Computed values

r2SCAN run on O solute at the Σ3 (112)[1-10] STGB in fcc Cu, lowest-energy site, one solute atom per 0.63 nm² finished: shortest O-Cu distance from the solute = 1.95 Å, Bader charge of the O solute = -1.11 e, Voronoi volume of the O solute = 9.3 Å³